Computed values

Q: What does DFT-LDA give for perovskite SrHfO₃ with 2 Ga substituting for Hf and 1 O vacancy per 8 formula units (lowest arrangement found, stress-free, space group Amm2, pseudocubic axes a ≤ b ≤ c, single domain at 0 K and fixed strain) (remark: the same calculation in r2SCAN+rVV10 missed its lab check; its symmetry isn't settled)?
A: The lowest principal static permittivity is 20.9, the middle principal static permittivity is 28.5 and the lower bound on the highest principal static permittivity is 33.

Task: estimate the DFT (PBEsol) result for Cl at the (10-11)[1-210] symmetric tilt grain boundary in hcp Ru (1.52 solute atoms per nm²) (remark: the same calculation in r2SCAN missed its lab check).
Answer: segregation energy from its most stable site in bulk Ru (negative if bound) (most stable site) -0.71 eV

Q: What does rev-vdW-DF2 give for the reaction SiFI2* → SiFI* + I* on Si-terminated PtSi(011) (axes b < a < c) (remark: not checked against measurements)?
A: The reaction energy (each species adsorbed separately) is -0.47 eV.

Q: What does scalar-relativistic CCSD(T) give for the B–K pair (neutral atoms, isolated) (lowest state found, E(AB) − E(A) − E(B)) (remark: not checked against measurements)?
A: The interaction energy (0.07 Å apart) is 12163.6 eV, the interaction energy (0.1 Å apart) is 7207.0 eV, the interaction energy (0.125 Å apart) is 5080.8 eV, the interaction energy (0.15 Å apart) is 3774.2 eV, the interaction energy (0.2 Å apart) is 2291.4 eV and the interaction energy (0.25 Å apart) is 1483.1 eV.

Task: estimate the r2SCAN meta-GGA result for a Zn atom (bonded to 4 O at 1.89 to 2.02 Å) in amorphous indium gallium zinc oxide with an atomic ratio of In:Ga:Zn = 2:2:1 (defect-free quenched configuration #4) (remark: such values missed their lab check; a learned potential made the glass).
Answer: quadrupole coupling C_Q of ⁶⁷Zn -24.2 MHz and field-gradient asymmetry η 0.29

Task: estimate the HSE06 ΔSCF on r2SCAN+rVV10 geometries result for an N atom (bonded to 2 C and Si, and to Zr of the surface) of intact adsorbed SiMe3(NMe2) on hydroxylated (-111) surface of monoclinic ZrO₂ with 4.5 bridging OH groups per nm² (areal coverage of 0.75 per square nanometer) (remark: its lab check passed, but had no case like this; a bond of the surface opens).
Answer: core-level N 1s binding energy (from the vacuum level of the adsorbate-free surface, calibrated to one measured line) 403.62 eV

Task: estimate the r2SCAN+rVV10 result for NH adsorbed on fluorinated monoclinic HfO2(-111), with 18.3 F per nm² (coverage 0.76 per nm², intact) (remark: not checked against measurements; the surface is metastable, as it has a lower form; a bond of the surface opens).
Answer: adsorption energy (negative if bound) -1.48 eV

Task: estimate the HSE06 on r2SCAN geometries result for an In atom (bonded to 6 O; 3.71 Å from the defect) at an O vacancy holding one H (charge +1; as H on metal; the missing O was bonded to 1 In and 2 Zn; nearest metals Zn at 1.5 Å, Zn at 1.6 Å, In at 2.5 Å, Ga at 2.9 Å and Zn at 3.4 Å) in reduced-density amorphous InGaZnO₄ (ρ = 5.53 g cm⁻³) (remark: such values missed their lab check, which had only other elements; a learned potential made the glass; the sign means little, as η is near 1).
Answer: quadrupole coupling C_Q of ¹¹⁵In 161 MHz

Q: What does r2SCAN meta-GGA give for an O atom (bonded to 3 Ga at 1.86 to 1.97 Å) in glassy Ga₂O₃ (defect-free quenched configuration #3) (remark: such values missed their lab check; a learned potential made the glass)?
A: The quadrupole coupling C_Q of ¹⁷O is 5.93 MHz and the field-gradient asymmetry η is 0.44.

Q: What does HSE06 hybrid DFT give for a Mo interstitial (Moᵢ) in sapphire (alumina) (lowest-energy configuration for each charge state) (remark: not checked against measurements)?
A: The relaxation volume (charge +1, Fermi level at the valence band top) is 18.0 Å³ and the relaxation volume (charge +1, Fermi level at the conduction band bottom) is 26.2 Å³.

Q: What does r2SCAN+rVV10//rev-vdW-DF2 give for conversion of the ring species cyclo[CH₂CH₂CH₂CHCH]* to cyclo[CH₂CH₂CHCHCH]* with release of H* onto Co/Si-terminated CoSi₂(110) (remark: the same calculation in rev-vdW-DF2 missed its lab check)?
A: The activation barrier from the adsorbed reactant is 0.77 eV and the energy of the transition state relative to the gas-phase reactant is -0.77 eV.

Q: What does ωB97M-V//r2SCAN+rVV10 give for the etch step (*O)SiF3 + HF(g) → *OH + SiF4(g) (HF breaking the last Si-O back bond, with a neighbouring group of the surface as the proton's relay; once the site has reacted with 2 HF) on α-cristobalite SiO₂(101) with 4.9 single Si-OH groups per nm² (simulation cell with a 1.63 nm² cross-section parallel to the surface) (remark: r2SCAN+rVV10 missed its lab check on barriers)?
A: The activation barrier (from the adsorbed state) is 1.68 eV, the transition-state energy (relative to the separated reactants) is 1.05 eV and the reverse barrier (from the adsorbed products) is 1.48 eV.